DFT results

an O vacancy near the interface of SiO2 on Si3N4 (model 2), 1.3 Å into the amorphous SiO2 from interface 1, at a site bonded to 2 Si by r²SCAN (remark: one site in one model; shallow levels aren't counted; includes a wider rearrangement of the stack) → stable charge with the Fermi level at the VBM of amorphous Si3N4 0.00 e, stable charge with the Fermi level at the CBM of amorphous Si3N4 -2 e